Calculations on C on O's site with added H near the interface of amorphous SiO2 on amorphous InGaZnO4 (model 2) (1.7 Å into the amorphous SiO2 from interface 1) with r2SCAN (remark: one site in one model; the passivant doesn't stay bonded at the defect; includes a wider rearrangement of the stack; an unsure charge correction; the same calculation in HSE06 missed its lab check) yield a trap energy ET − EV for the +4/+1 transition, with respect to the a-InGaZnO4 valence band of 0.63 eV.
Calculations on C on O's site with added F near the interface of amorphous HfO2 on amorphous InGaZnO4 (6.1 Å into the amorphous InGaZnO4 from interface 1) with HSE06 (remark: one site in one model; one charge is only metastable; includes a wider rearrangement of the stack; an unsure charge correction; this method missed its lab check) yield a trap energy ET − EV for the +5/+4 transition, with respect to the a-InGaZnO4 valence band of 7.52 eV and a trap energy ET − EV for the +5/+3 transition, with respect to the a-InGaZnO4 valence band of 4.16 eV.
With TASK, we obtain for N replacing O near the interface of an amorphous Al2O3 layer on amorphous InGaZnO4 (1.4 Å deep in the a-Al2O3 layer measured from interface 2, bonded to 3 Al) (remark: one site in one model; one charge is only metastable; the glass itself may hold the carrier; the same calculation in HSE06 missed its lab check) a trap energy ET − EV for the +1/0 transition, with respect to the a-InGaZnO4 valence band of -0.45 eV.